formula	functional	result
Sn in Al24Ga24N48	VASP (PBEsol, Makov-Payne)	energy depth of the (+/−) defect level -0.288 eV; effective U 0.662 eV
O in Al48N48	VASP (PBEsol, Makov-Payne)	energy depth of the (+/−) defect level 0.0798 eV; effective U -0.0428 eV
Se center in Al28Ga20N48	our DFT code (r2SCAN, Freysoldt)	energy depth of the (+/−) defect level -0.543 eV; vertical ionization energy of the defect 0.0799 eV
Sn center in Al18Ga30N48	VASP (PBEsol, Makov-Payne)	energy depth of the (+/−) defect level -0.545 eV; effective U 1.17 eV; vertical ionization energy of the defect -0.0537 eV
S in Al40Ga8N48 at −1% strain	VASP (PBEsol, Makov-Payne)	energy depth of the (+/−) defect level -0.297 eV; vertical ionization energy of the defect 0.651 eV